Calculated properties

Ac4AsPH4Br2 (#12) / LDA / electron effective mass 0.33 m0